Simulation summary

GeH2F-SiH3 + CH3C(O)OOH reaction in water (Ge-Si bond oxidation, cluster model of SiGe), 1 M etchant, +3 explicit H2O, multi-step oxidation / ωB97M-V/SMD//B3LYP-D4 (remark: this method missed its lab check) / E_el(reactant complex) − E_el(separated reactants): -33.6 kJ/mol / electronic energy of the first saddle point (Si–O bond formation) measured from the separated reactants: 26.7 kJ/mol / electronic energy of the intermediate relative to separated reactants, bond intact: 17.8 kJ/mol / electronic energy of the second transition state relative to the separated reactants (Ge-O forms, Ge-Si breaks, O-O breaks and H transfer): 38.1 kJ/mol / electronic energy ΔE of the product complex referenced to the free reactants: -491.8 kJ/mol
the aqueous cleavage of the Si-Si bond of SiH3-SiH3 (a cluster model of silicon) by OH⁻, 4 further explicit waters, etchant at 1 mol/L, associative path / ωB97M-V/SMD//B3LYP-D4 (remark: this method missed its lab check) / E_el(reactant complex) − E_el(separated reactants): -18.5 kJ/mol / electronic energy of the first saddle point (Si–O bond formation) measured from the separated reactants: -11.3 kJ/mol / relative electronic energy of the first intermediate (adduct, separated reactants = 0): -25.2 kJ/mol / electronic energy at the second saddle point (breaking Si···Si bond) with the separated reactants taken as zero: -19.1 kJ/mol / electronic energy of the post-cleavage intermediate Int2 (new ligand on the central atom) relative to the separated-reactant asymptote: -25.9 kJ/mol / electronic energy of the third transition state (hydrogen transfer) with respect to the separated reactants: -16.3 kJ/mol
aqueous cleavage of the Ti-N bond of Ti(OOH)(OH)2-NHTi(OH)3 (a cluster model of titanium nitride in peroxide) by acid hydrolysis with H3O⁺, hydrolysis reaction, 3 additional explicit waters, etchant concentration 1 mol/L / ωB97M-V/SMD//B3LYP-D4 (remark: this method missed its lab check; includes the metal's uptake of water; the metal may hold too few waters; forms with a further bridge, which can be much lower, were left out) / E_el(reactant complex) − E_el(separated reactants): -116.9 kJ/mol / electronic barrier to Ti–N bond scission measured from the separated reactants: -85.5 kJ/mol / electronic energy ΔE of the product complex referenced to the free reactants: -192.3 kJ/mol
the aqueous cleavage of the Ti-N bond of TiF3-NHTi(OH)3 (a cluster model of the oxidised surface of a nitride of Ti) by HF2⁻, 3 further explicit waters, etchant at 1 mol/L, a path on which the metal first binds the new group / ωB97M-V/SMD//B3LYP-D4 (remark: this method missed its lab check; includes the metal's uptake of water; the metal may hold too few waters; forms with a further bridge, which can be much lower, were left out) / E_el(reactant complex) − E_el(separated reactants): -167.1 kJ/mol / electronic energy of TS1 (Ti–F bond formation and H transfer) relative to the separated reactants: -151.2 kJ/mol / electronic energy, with respect to the isolated reactants, of the intermediate with the bond unbroken and a new group other than H2O bound to the metal centre: -211.9 kJ/mol / electronic energy of TS2 (Ti-N bond cleavage) relative to the separated reactants: -158.3 kJ/mol / electronic energy ΔE of the product complex referenced to the free reactants: -299.8 kJ/mol
HF2⁻-induced splitting of Sn(OH)3-OSn(OH)3 (SnO2 model cluster) at its Sn–O bond under aqueous conditions, 6 additional explicit water molecules, 1 M etchant, pathway in which the metal first binds the incoming group / ωB97M-V/SMD//B3LYP-D4 (remark: this method missed its lab check; includes the metal's uptake of water; the metal may hold too few waters; forms with a further bridge, which can be much lower, were left out) / E_el(reactant complex) − E_el(separated reactants): -203.9 kJ/mol / electronic energy of TS1 (Sn–F bond formation and H transfer) relative to the separated reactants: -151.7 kJ/mol / E_el(INT1, bond intact, new non-water group on the metal) − E_el(separated reactants): -223.2 kJ/mol / E_elec of the Sn–F bond-forming transition state TS2 relative to the sum of the isolated reactant energies: -179.7 kJ/mol / relative electronic energy of intermediate 2 with the bond uncleaved and a new ligand other than water at the metal center (separated reactants = 0): -249.2 kJ/mol / electronic energy of the third transition state (hydrogen transfer) with respect to the separated reactants: -182.3 kJ/mol
scission by aqueous OH⁻ of the Sn–N bond in a Sn(OH)3-NHSn(OH)3 cluster modeling the oxidized surface of tin nitride, hydrolysis reaction, 3 additional explicit waters, etchant concentration 1 mol/L / ωB97M-V/SMD//B3LYP-D4 (remark: this method missed its lab check; includes the metal's uptake of water; the metal may hold too few waters; forms with a further bridge, which can be much lower, were left out) / E_el(reactant complex) − E_el(separated reactants): -253.6 kJ/mol / electronic barrier to Sn–N bond scission measured from the separated reactants: -189.2 kJ/mol
hydrolysis of the Si–O bond in SiF3-OAl(OH)2(H2O) (aluminum silicate cluster model) by water in aqueous solution, model with 3 extra explicit waters, reacting associatively in pure water / ωB97M-V/SMD//B3LYP-D4 (remark: this method missed its lab check; includes the metal's uptake of water; the metal may hold too few waters; forms with a further bridge, which can be much lower, were left out) / E_el(reactant complex) − E_el(separated reactants): -71.4 kJ/mol / electronic energy of TS1 (Si–O bond formation and H transfer) relative to the separated reactants: -41.8 kJ/mol / relative electronic energy of the first intermediate (adduct, separated reactants = 0): -87.5 kJ/mol / E_el(TS2, H transfer) − E_el(separated reactants): -40.7 kJ/mol / relative electronic energy of the second intermediate (adduct, separated reactants set to zero): -59.5 kJ/mol / electronic energy of the third saddle point (Si-O breaking) relative to the separated-reactant limit: -27.7 kJ/mol
aqueous-phase scission of the Si-O linkage by H2PO4⁻ in the Si(CH3)2(OH)-OSi(OH)3 cluster representing an organosilicate low-κ dielectric, with 3 extra explicit water molecules and 1 M etchant, via an associative route / ωB97M-V/SMD//B3LYP-D4 (remark: this method missed its lab check) / E_el(reactant complex) − E_el(separated reactants): -75.1 kJ/mol / electronic energy of TS1 (Si–O bond formation and H transfer) relative to the separated reactants: 16.6 kJ/mol / relative electronic energy of the first intermediate (adduct, separated reactants = 0): 12.4 kJ/mol / E_el(TS2, H transfer) − E_el(separated reactants): 30.0 kJ/mol / relative electronic energy of the second intermediate (adduct, separated reactants set to zero): -2.1 kJ/mol / electronic energy of transition state 3, in which Si-O breaks and 2 H are transferred, measured from the separated reactants: 27.3 kJ/mol
neutral W–O bond hydrolysis in WO2(OH)–OWO2OH (WO3 cluster model) in water, cluster-continuum, 1 added explicit waters, pure H2O, hydrolysis path / ωB97M-V/SMD//B3LYP-D4 (remark: this method missed its lab check; includes the metal's uptake of water; the metal may hold too few waters; forms with a further bridge, which can be much lower, were left out) / E_el(reactant complex) − E_el(separated reactants): -80.7 kJ/mol / electronic barrier to W–O bond scission measured from the separated reactants: -46.9 kJ/mol / electronic energy ΔE of the product complex referenced to the free reactants: -38.2 kJ/mol
OH⁻-induced splitting of MoO2(OH)-OMoO2OH (MoO3 model cluster) at its Mo–O bond under aqueous conditions, hydrolysis reaction, 6 additional explicit waters, etchant concentration 1 mol/L / ωB97M-V/SMD//B3LYP-D4 (remark: this method missed its lab check; includes the metal's uptake of water; the metal may hold too few waters; forms with a further bridge, which can be much lower, were left out) / E_el(reactant complex) − E_el(separated reactants): -189.8 kJ/mol / electronic barrier to Mo–O bond scission measured from the separated reactants: -142.6 kJ/mol / electronic energy ΔE of the product complex referenced to the free reactants: -160.7 kJ/mol
In–As bond cleavage in In(OH)2(H2O)-AsH2 (a cluster model of InAs) by HF in aqueous solution, 2 additional explicit water molecules, 1 M etchant, pathway in which the metal first binds the incoming group / ωB97M-V/SMD//B3LYP-D4 (remark: this method missed its lab check; includes the metal's uptake of water; the metal may hold too few waters) / E_el(reactant complex) − E_el(separated reactants): -86.5 kJ/mol / electronic energy of the first saddle point (In–F bond formation) measured from the separated reactants: -66.1 kJ/mol / E_el(INT1, bond intact, new non-water group on the metal) − E_el(separated reactants): -98.3 kJ/mol / E_el(TS2, 2 H transfers) − E_el(separated reactants): 15.7 kJ/mol / relative electronic energy of intermediate 2 with the bond uncleaved and a new ligand other than water at the metal center (separated reactants = 0): -35.1 kJ/mol / electronic energy of the third saddle point (In-As breaking) relative to the separated-reactant limit: -28.3 kJ/mol
reaction GeH2(GeH3)-GeH3 + OH⁻ (Ge-Ge cleavage, aqueous, Ge cluster model), with 4 extra water molecules treated explicitly, 1 mol L⁻¹ etchant, direct pathway involving no adduct / ωB97M-V/SMD//B3LYP-D4 (remark: this method missed its lab check) / E_el(reactant complex) − E_el(separated reactants): -26.8 kJ/mol / electronic energy of the first transition state relative to the separated reactants (Ge-O forms and Ge-Ge breaks): 45.9 kJ/mol / electronic energy ΔE of the intermediate (scissile bond broken, incoming group attached to the center) with respect to the free reactants: 22.7 kJ/mol / E_el(TS2, H transfer) − E_el(separated reactants): 67.7 kJ/mol / electronic energy ΔE of the product complex referenced to the free reactants: -10.1 kJ/mol
Sn–O bond cleavage in SnF3-OSn(OH)3 (a cluster model of SnO2) by H2O2 in aqueous solution with the reagent's O–O bond left intact, 3 additional explicit water molecules, 1 M etchant, pathway in which the metal first binds the incoming group / ωB97M-V/SMD//B3LYP-D4 (remark: this method missed its lab check; includes the metal's uptake of water; the metal may hold too few waters; forms with a further bridge, which can be much lower, were left out) / E_el(reactant complex) − E_el(separated reactants): -223.2 kJ/mol / electronic energy of the first saddle point (Sn–O bond formation) measured from the separated reactants: -193.9 kJ/mol / E_el(INT1, bond intact, new non-water group on the metal) − E_el(separated reactants): -209.7 kJ/mol / E_el(TS2, 2 H transfers) − E_el(separated reactants): -173.2 kJ/mol / relative electronic energy of intermediate 2 with the bond uncleaved and a new ligand other than water at the metal center (separated reactants = 0): -240.8 kJ/mol / electronic energy of the third saddle point (Sn-O breaking) relative to the separated-reactant limit: -172.5 kJ/mol
Sc–O bond cleavage in Sc(OH)F(H2O)-OSc(OH)2(H2O) (a cluster model of Sc2O3) by H2O2 in aqueous solution with the reagent's O–O bond left intact, 3 additional explicit water molecules, 1 M etchant, pathway in which the metal first binds the incoming group / ωB97M-V/SMD//B3LYP-D4 (remark: this method missed its lab check; includes the metal's uptake of water; the metal may hold too few waters; forms with a further bridge, which can be much lower, were left out) / E_el(reactant complex) − E_el(separated reactants): -162.9 kJ/mol / electronic energy of the first saddle point (Sc–O bond formation) measured from the separated reactants: -140.5 kJ/mol / E_el(INT1, bond intact, new non-water group on the metal) − E_el(separated reactants): -151.9 kJ/mol / E_el(TS2, H transfer) − E_el(separated reactants): -152.0 kJ/mol / relative electronic energy of intermediate 2 with the bond uncleaved and a new ligand other than water at the metal center (separated reactants = 0): -174.8 kJ/mol / electronic energy of the third saddle point (Sc-O breaking) relative to the separated-reactant limit: -129.6 kJ/mol
Ga–O bond cleavage in Ga(OH)2(H2O)-OGa(OH)2(H2O) (a cluster model of Ga2O3) by HBr in aqueous solution, explicit solvation by 3 extra waters, 1 molar etchant in preassociated form, bond from metal to entering group formed first / ωB97M-V/SMD//B3LYP-D4 (remark: this method missed its lab check; includes the metal's uptake of water; the metal may hold too few waters; forms with a further bridge, which can be much lower, were left out) / E_el(reactant complex) − E_el(separated reactants): -120.0 kJ/mol / electronic energy of TS1 (Ga–Br bond formation and H transfer) relative to the separated reactants: -104.2 kJ/mol
Si-N bond scission by aqueous H3PO4 in SiF3-N(SiH3)2 (a model cluster for Si3N4), with 2 extra explicit water molecules and 1 M etchant, via an associative route / ωB97M-V/SMD//B3LYP-D4 (remark: this method missed its lab check) / E_el(reactant complex) − E_el(separated reactants): -29.6 kJ/mol / electronic energy of the first saddle point (Si–O bond formation) measured from the separated reactants: -17.9 kJ/mol / relative electronic energy of the first intermediate (adduct, separated reactants = 0): -34.8 kJ/mol / E_el(TS2, H transfer) − E_el(separated reactants): -32.9 kJ/mol / relative electronic energy of the second intermediate (adduct, separated reactants set to zero): -35.7 kJ/mol / electronic energy change from the separate reactants to transition state 3 (2 hydrogen transfers): -21.7 kJ/mol